Simulation summary

[r²SCAN+SOC + Boltzmann transport] cubic PtAg3 (space group No. 221) (remark: the same calculation in r2SCAN missed its lab check): ρph(295 K) = 2.90 μΩ cm, ρph(373 K) = 3.68 μΩ cm, ρph(673 K) = 6.64 μΩ cm
[r²SCAN with semicore states] non-crystalline In-Zn oxide of metal composition In:Zn = 5:1, In atom (bonded to 6 O at 2.13 to 2.39 Å), quenched sample no. 2, free of defects (remark: such values missed their lab check, which had only other elements; a learned potential made the glass): C_Q(¹¹⁵In) = 264 MHz
[transition-state theory on HSE06-D3(BJ)//r²SCAN+rVV10] non-crystalline Si3N4 with 4.3 surface NH2 and 4.3 surface NH per square nanometer, reaction C3H8Cl2NSi* + H* → C3H9Cl2NSi at a full inhibitor layer of trichloro(propyl)silane (bound by Si(nPr)Cl3 + H* → SiC3H7Cl2* + HCl; 2.6 per nm²), cell footprint 1.16 nm² (remark: r2SCAN+rVV10 missed its lab check on layers' densities and losses; its edge-sharing tetrahedra may be unusually reactive; one patch of a glass that a learned potential made; other bonds change too; the loss may only thin the layer; the slab has a lower form): base-10 logarithm of the per-site net rate in s⁻¹ at 150 °C, assuming no competing reactions = -19.6, base-10 logarithm of the per-site net rate in s⁻¹ at 250 °C, assuming no competing reactions = -13.0, base-10 logarithm of the per-site net rate in s⁻¹ at 350 °C, assuming no competing reactions = -8.7, base-10 logarithm of the per-site net rate in s⁻¹ at 450 °C, assuming no competing reactions = -5.7
[r²SCAN+rVV10] Si0.5Ge0.5(100)-(2×1) slab with every dimer atom bonded to a single H, etch step (*Si)2(*SiH)GeH + H2O2(g) → (*Si)2GeH(OH) + *SiH(OH) (H2O2 breaking the Ge-Si dimer bond), one Ge at the site coordinated before the step to H at 1.54 Å and Si at 2.40, 2.41 and 2.44 Å, 1.22 nm² simulation cell (remark: one random arrangement of the alloy): product-state length of the new Ge-O bond = 1.83 Å, product-state length of the new Si-O bond = 1.62 Å
[r²SCAN+rVV10] amorphous HfO2 bearing 6.7 OH groups per square nanometer, surface Hf atom (bonded to 6 O, and to N of the adsorbate; 3.1 Å below the adsorbate-free surface's top heavy atom) beside intact adsorbed benzotriazole, θ = 0.84 nm⁻² (remark: one small patch, and a learned potential made the glass): Hf-O bond length (min) = 2.04 Å, length of the longest hafnium–oxygen bond = 2.22 Å, bond length between surface Hf and adsorbate N = 2.59 Å
[PBE0-D3(BJ)//ωB97X-D3(BJ)] gas-phase dissociation IrCp(py) → IrCp + pyridine, py: pyridine (remark: not checked against measurements): bond dissociation energy at 0 K = 3.61 eV
[r²SCAN+rVV10//rev-vdW-DF2] Ru(C5H7O2)3(cr), molecular crystal, sp. gr. P21/c, Z_prim = 4, one ordered configuration of the disordered crystal (remark: the same calculation in rev-vdW-DF2 missed its lab check on differences between like compounds; melting and decomposition are ignored; the crystal's vibrations may need more k-points): log10(p_vap/Pa) at 25 °C = -7.0, log10(p_vap/Pa) at 100 °C = -1.8, log10(p_vap/Pa) at 150 °C = 0.6, log10(p_vap/Pa) at 200 °C = 2.5, temperature at which the vapour pressure of the solid reaches 1 Torr = 461 K
[ωB97M-V//ωB97X-D3(BJ)] ionizing collision of an electron with a free FCO molecule producing CF + O⁺ + 2e (remark: not checked against measurements): 0 K thermochemical threshold energy = 20.64 eV